First-principles data

We ran PET-OMat-S (machine-learned potential) on AgSmO3 (space group Pm-3m) and found that its lowest optical-branch frequency at the BZ center (negative for an imaginary mode) is -172.9 1/cm.
When MnP-type molybdenum monoarsenide (space group Pnma) (shear strain of +2.25% between the [001] and [010] directions) is calculated with r2SCAN meta-GGA, the avg. NN distance rNN is 2.537 Å, the shortest Mo–neighbor distance in the first coordination shell is 2.537 Å and the maximum first-shell bond length around molybdenum is 2.686 Å.
When ZnCo3Mn5V3 (space group P3m1) is calculated with SevenNet-l3i5 (machine-learned potential) (remark: without LO-TO splitting), the ω_max(Γ) is 434 1/cm.
When MoCo4Nb (space group C2/m) is calculated with MACE-MPA-0 (machine-learned potential), the average volume per atom is 12.8 Å^3/atom.